{"formula": "titanium tantalum sulfide (TiTaS4)", "sg": "Cmmm, no. 65", "xc": "revPBE", "average DOS within approximately ±0.2 eV of the Fermi level [states/eV per atom]": 0.474}